DFT results

transition-state theory on r2SCAN+rVV10 (no better than guessing on published processes) run on pristine W(110) compared with an amorphous Si3N4 surface carrying 4.3 NH2 and 4.3 NH groups per nm², initial uptake of Mo(CO)6 after the inhibitor trimethylamine (100 Pa; a layer with a one-molecule gap in each cell wherever it stays), p_precursor = 10 Pa (remark: this method missed its lab check on sticking probabilities; first steps on ideal surfaces, not a film's selectivity; one patch of a glass that a learned potential made; the slab has a lower form; this approach missed its lab check on selectivity; uptake on W(110) may be too high) finished: log10 of the relative uptake rate on W(110) versus Si3N4 at 150 °C = 11.8, log10 of the relative uptake rate on W(110) versus Si3N4 at 250 °C = 10.3, log10 of the relative uptake rate on W(110) versus Si3N4 at 350 °C = 9.3